Calculated properties

Crystal, Space group, Functional, Result
hexagonal Rb3MnH8, No. 186, r2SCAN shifted to the HSE06 gap, refractive index in the long-wavelength limit 1.69; electronic contribution to the dielectric constant 2.85; n(589 nm) 1.73; long-wavelength refractive-index anisotropy 0.005; birefringence Δn at 589 nm 0.004; Abbe number (ν_d) 26
Mg2NiNb2O8, C2/c, r2SCAN+U shifted to the HSE06 gap, refractive index in the long-wavelength limit 2.08; electronic contribution to the dielectric constant 4.31; n(589 nm) 2.13; long-wavelength refractive-index anisotropy 0.059; birefringence Δn at 589 nm 0.063; Abbe number (ν_d) 29
tetragonal RaSrF4, No. 141, r2SCAN shifted to the HSE06 gap with spin–orbit coupling, refractive index in the long-wavelength limit 1.50; electronic contribution to the dielectric constant 2.25; n(589 nm) 1.51; long-wavelength refractive-index anisotropy 0.000; birefringence Δn at 589 nm 0.000; Abbe number (ν_d) 94
monoclinic Li3In(BO3)2, No. 14, r2SCAN shifted to the HSE06 gap, refractive index in the long-wavelength limit 1.67; electronic contribution to the dielectric constant 2.79; n(589 nm) 1.69; long-wavelength refractive-index anisotropy 0.057; birefringence Δn at 589 nm 0.060; Abbe number (ν_d) 58
matlockite-type NdOCl, -, r2SCAN shifted to the HSE06 gap, refractive index in the long-wavelength limit 1.99; electronic contribution to the dielectric constant 3.95; n(589 nm) 2.02; long-wavelength refractive-index anisotropy 0.038; birefringence Δn at 589 nm 0.040; Abbe number (ν_d) 43
monoclinic C10H7Br5O2, No. 9, r2SCAN+rVV10 shifted to the HSE06 gap, refractive index in the long-wavelength limit 1.83; electronic contribution to the dielectric constant 3.35; n(589 nm) 1.88; long-wavelength refractive-index anisotropy 0.246; birefringence Δn at 589 nm 0.275; Abbe number (ν_d) 25
monoclinic KUI6, No. 12, r2SCAN+rVV10 shifted to the HSE06 gap, refractive index in the long-wavelength limit 2.17; electronic contribution to the dielectric constant 4.73; n(589 nm) 2.49; long-wavelength refractive-index anisotropy 0.047; birefringence Δn at 589 nm 0.425; direct optical absorption onset E_onset at 1 μm⁻¹ 1.83 eV
monoclinic C6H5CuN4O2S, No. 14, r2SCAN+rVV10 shifted to the HSE06 gap, refractive index in the long-wavelength limit 2.01; electronic contribution to the dielectric constant 4.06; n(589 nm) 2.17; long-wavelength refractive-index anisotropy 0.634; birefringence Δn at 589 nm 0.754; direct optical absorption onset E_onset at 1 μm⁻¹ 2.32 eV
monoclinic HfS2I2, No. 12, r2SCAN+rVV10 shifted to the HSE06 gap, refractive index in the long-wavelength limit 2.36; electronic contribution to the dielectric constant 5.57; n(589 nm) 2.54; long-wavelength refractive-index anisotropy 0.136; birefringence Δn at 589 nm 0.204; direct optical absorption onset E_onset at 1 μm⁻¹ 2.50 eV
CsTlZnCl4, P21/m, r2SCAN+rVV10 shifted to the HSE06 gap, refractive index in the long-wavelength limit 1.81; electronic contribution to the dielectric constant 3.29; n(589 nm) 1.85; long-wavelength refractive-index anisotropy 0.035; birefringence Δn at 589 nm 0.039; Abbe number (ν_d) 31
monoclinic C6H2O2F4, No. 14, r2SCAN+rVV10 shifted to the HSE06 gap, refractive index in the long-wavelength limit 1.68; electronic contribution to the dielectric constant 2.84; n(589 nm) 1.72; long-wavelength refractive-index anisotropy 0.292; birefringence Δn at 589 nm 0.320; Abbe number (ν_d) 27
monoclinic K2NdErSe4, No. 10, r2SCAN+rVV10 shifted to the HSE06 gap, refractive index in the long-wavelength limit 2.29; electronic contribution to the dielectric constant 5.25; n(589 nm) 2.45; long-wavelength refractive-index anisotropy 0.136; birefringence Δn at 589 nm 0.191; direct optical absorption onset E_onset at 1 μm⁻¹ 3.25 eV
monoclinic GdCd4O(BO3)3, No. 8, r2SCAN shifted to the HSE06 gap, refractive index in the long-wavelength limit 1.85; electronic contribution to the dielectric constant 3.43; n(589 nm) 1.88; long-wavelength refractive-index anisotropy 0.049; birefringence Δn at 589 nm 0.054; Abbe number (ν_d) 42
monoclinic CsRbMoSeS2, No. 12, r2SCAN+rVV10 shifted to the HSE06 gap, refractive index in the long-wavelength limit 2.29; electronic contribution to the dielectric constant 5.25; n(589 nm) 2.60; long-wavelength refractive-index anisotropy 0.321; birefringence Δn at 589 nm 1.325; direct optical absorption onset E_onset at 1 μm⁻¹ 1.32 eV
tetragonal KCuC2, No. 131, r2SCAN shifted to the HSE06 gap, refractive index in the long-wavelength limit 1.91; electronic contribution to the dielectric constant 3.64; n(589 nm) 2.04; long-wavelength refractive-index anisotropy 0.328; birefringence Δn at 589 nm 0.423; Abbe number (ν_d) 8.1
post-perovskite CaRuO3, -, r2SCAN shifted to the HSE06 gap, refractive index in the long-wavelength limit 2.68; electronic contribution to the dielectric constant 7.17; n(589 nm) 2.70; long-wavelength refractive-index anisotropy 0.660; birefringence Δn at 589 nm 0.861; direct optical absorption onset E_onset at 1 μm⁻¹ 1.84 eV